Calculated properties

- Ca2Rh6B [Fm-3m], (110) surface: PBEsol work function 3.98 eV
- Ba2LaCu2Si2 [R-3m], (0001) surface: r2SCAN+rVV10 work function 3.05 eV
- Pt$_{4}$Cu$_{2}$ZnAl [P4/mmm], (1 1 3) facet: r²SCAN work function 4.95 eV
- La$_{2}$PN [R-3m], (10-14) facet: r²SCAN work function 3.37 eV